crystal & symmetry & theory & remark & total magnetic moment per atom [Bohr magnetons per atom] \\
\hline
ScTi2Fe2Si3 & Cmcm & PBE & - & 0.00 \\
FeAl2F9 & P-3m1 & r²SCAN+U & - & 0.00 \\
V$_{3}$O$_{4}$ & Cmmm, orthorhombic & r²SCAN+U & the magnetic order is undecided & 0.00 \\
Ag$_{3}$I$_{2}$Br & Immm, orthorhombic & r²SCAN+rVV10 & - & 0.00 \\
KNiSb & Pnma, orthorhombic & r2SCAN & - & 0.00 \\
Ba2SrCl6 & Immm & r2SCAN & - & 0.00 \\
NaCu$_{4}$Sb$_{2}$ & R-3m, rhombohedral & r2SCAN & - & 0.00 \\
AgI & Fm-3m, cubic & HSE06+D3 & - & 0.00 \\
TaBO4 & I41/amd & r²SCAN+rVV10 & - & 0.00 \\
Na2CuMnF6 & P21/c & r2SCAN & the magnetic order is undecided & 0.40 \\
AlH3TeO6 & P63 & r²SCAN+rVV10 & - & 0.00 \\
Fr2HgGeTe4 & I-42m & r²SCAN+rVV10 & - & 0.00 \\
CsPbSb & P6$_{3}$mc, hexagonal & r²SCAN+rVV10 & - & 0.00 \\
Mo$_{2}$Ni$_{3}$Si Laves phase & - & r2SCAN & - & 0.24 \\
HgW2Se4 & Pmm2 & r²SCAN+rVV10 & - & 0.00 \\
CuInGeS4 & Imma & r²SCAN+rVV10 & - & 0.00 \\
Cd$_{4}$OF$_{6}$ & P-42m, tetragonal & r2SCAN & - & 0.00 \\
KCo$_{2}$Sb$_{2}$ & I4/mmm, tetragonal & r2SCAN & - & 0.72 \\
TiOF2 & P4/mbm & r²SCAN+rVV10 & - & 0.00 \\
GdCuOSe & P4/nmm, tetragonal & r2SCAN & - & 0.00 \\
Sr2MgO2Cl2 & P21/m & r²SCAN+rVV10 & - & 0.00 \\
HgO & Pnma & PBE & - & 0.00 \\
TlZrTe2 & P63/mmc & r2SCAN & - & 0.00 \\
CsCdSbS$_{3}$ & Ama2, orthorhombic & r2SCAN & - & 0.00 \\